DFT results

compound & space group & case & theory & remark & result & experiment \\
\hline
Cd1 Ge1 Li2 Se2 Te2 & Aem2, orthorhombic & - & PET-OMAD-S+D3(BJ) (machine-learned potential) & - & formation energy from the elements -0.46 eV/atom & - \\
Ca-Rh-In-Sn compound CaRhInSn & Cmc2_1, orthorhombic & P = 2 GPa & PET-MAD-S 1.6 (machine-learned potential) & - & G_VRH 30.73 GPa; polycrystalline Young's modulus (Hill) 81.75 GPa; ν (Hill average) 0.330; longitudinal wave velocity of the polycrystalline aggregate 4.083 km s⁻¹; polycrystalline transverse sound velocity 2.056 km s⁻¹; θ_D from elastic constants 246.8 K & - \\
Ag1 Br6 Se2 & P-1, triclinic & P = 1 GPa & LDA & - & density of electronic states g(E) within roughly 0.2 eV on either side of the Fermi level 0.367 states/eV per atom & - \\
Au4 Se5 Te1 & I4/m, tetragonal & - & r2SCAN & - & mean atomic volume 21.4 Å³ per atom & - \\
Hg3 Mg3 Se2 Te4 & P3m1, trigonal & - & HSE12s & - & calculated smallest direct gap 0.829 eV & - \\
Co-Cu-Al compound CoCuAl & I4mm, tetragonal & +0.75% uniaxial strain parallel to [100] & PET-OMat-S (machine-learned potential) & - & mean atomic volume 12.0 Å³ per atom & - \\
alpha-nickel molybdate & - & +2.4% (001) biaxial strain & r2SCAN+rVV10 & - & calculated E_gap 2.36 eV & unstrained NiMoO4 (C2/m): optical gap 2.81 eV (powder, UV-Vis diffuse reflectance) \\
calcium orthostannate & Pbam, orthorhombic & +3% (010) biaxial strain & MS-B86bl & - & E_strained − E_unstrained 12.85 meV per atom; average in-plane stress (tensile positive) 5.254 GPa & - \\
hexagonal tricobalt nitride & - & +0.8% (10-10) biaxial strain & r2SCAN & doubtful & mean atomic volume 9.6 Å³ per atom & - \\
Ga5 N4 P1 & I-4m2, tetragonal & +1% (001) biaxial strain & r2SCAN & - & calculated E_gap 0.00 eV & - \\
Mg3Zn3Se4Te2 & P3m1 & - & HSE06 & - & calculated E_gap 1.93 eV & - \\
Ag1 Ca2 Cu1 La2 Pd2 & Cm, monoclinic & P = 1 GPa & HSE12s+SOC & - & calculated E_gap 0.00 eV & - \\
Y-Zr-Cu compound Y2ZrCu6 & P6/mmm, hexagonal & - & PBEsol & - & lowest optical phonon frequency at Γ (imaginary shown as negative) 98.25 cm-1 & - \\
magnesium hafnium bismuth oxide Mg2HfBiO6 & R3, rhombohedral & +1.2% (0001) biaxial strain & TASK & - & calculated E_gap 0.00 eV & - \\
Mo3 Se5 Te3 Ti1 & Cm, monoclinic & +2.25% (100) biaxial strain & r2SCAN+D3(BJ) & - & mean atomic volume 23.3 Å³ per atom & - \\
strontium magnesium iron oxide Sr3MgFe2O9 & P-3m1, trigonal & - & r2SCAN & - & net magnetic moment μ 0.00 μB/atom & - \\
Mo1 Pt4 S6 Se4 & P3m1, trigonal & - & rev-vdW-DF2 & - & mean atomic volume 19.4 Å³ per atom & - \\
CdHg2Zn2S5 & C2221 & on the lattice of MgHg2Zn2S5 & HSE12s & - & calculated smallest direct gap 1.645 eV & - \\
B1 Ga1 N2 & Aem2, orthorhombic & - & rev-vdW-DF2 & - & formation energy from the elements -0.68 eV/atom & - \\
CrNi & Pm-3m & - & PBEsol & - & mean atomic volume 11.6 Å³ per atom & - \\
Au1 Ga1 Se1 Te1 & P-6m2, hexagonal & - & r2SCAN+D3(BJ) & - & density of electronic states g(E) within roughly 0.2 eV on either side of the Fermi level 0.324 states/eV per atom & - \\
Nb-Mo compound Nb7Mo & P4/mmm, tetragonal & +1.5% (110) biaxial strain & vdW-DF-C09 & - & density of electronic states g(E) within roughly 0.2 eV on either side of the Fermi level 1.300 states/eV per atom & - \\
Hf1 Se5 Te3 W3 & P3m1, trigonal & - & rVV10 & - & ρ_calc 8.607 g/cm3; ⟨d_NN⟩ 2.664 angstrom; unit-cell edge length a 3.571 angstrom; cell length c 26.33 angstrom; average Hf-site bond length (6 nearest neighbors) 2.763 angstrom & - \\
scandium monotelluride & P6_3/mmc, hexagonal & -1% (0001) biaxial strain & GAM & - & density of electronic states g(E) within roughly 0.2 eV on either side of the Fermi level 0.623 states/eV per atom; E_strained − E_unstrained 0.826 meV per atom; average in-plane stress (tensile positive) -0.447 GPa & - \\
platinum pernitride & Pa-3, cubic & -1.6% (001) biaxial strain & HISS & doubtful & harmonic average of the effective mass of holes over crystal directions 0.300 m_0 & - \\
arsenic(III) sulfide & P2_1/m, monoclinic & - & HSE06+D3(BJ) & - & electron effective mass 0.16 m_0 & - \\
Mg-Sc-Cu compound Mg2Sc2Cu & I4/mmm, tetragonal & - & PBEsol+SOC & - & density of electronic states g(E) within roughly 0.2 eV on either side of the Fermi level 0.850 states/eV per atom & - \\
Cs2RbVOF5 & I4mm & - & PET-OMat-S (machine-learned potential) & - & mean atomic volume 20.5 Å³ per atom & - \\
titanium diselenide & P6_3mc, hexagonal & -1.6% (0001) biaxial strain & r2SCAN+D3(BJ) & - & unit-cell edge length a 3.480 angstrom; cell length c 12.40 angstrom; ρ_calc 5.257 g/cm3; ⟨d_NN⟩ 2.534 angstrom; shortest Ti–neighbor distance in the first coordination shell 2.532 angstrom; maximum first-shell Ti–neighbour separation r_max 2.538 angstrom & unstrained TiSe2 (hexagonal, P-3m1): density 5.26 g/cm³ \\
lutetium fluoride & Pmmn, orthorhombic & - & mTASK & - & electron effective mass 2.93 m_0 & - \\
Ba-Nd-Zn compound Ba3NdZn4 & P4/mmm, tetragonal & - & PBEsol & - & ρ_calc 5.772 g/cm3; ⟨d_NN⟩ 3.288 angstrom; unit-cell edge length a 3.879 angstrom; cell length c 15.64 angstrom; average Nd-site bond length (8 nearest neighbors) 3.136 angstrom & - \\
aluminum gallium magnesium oxide AlGaMgO4 & R3m, rhombohedral & - & MACE-MPA-0 (machine-learned potential) & - & formation energy from the elements -2.51 eV/atom & - \\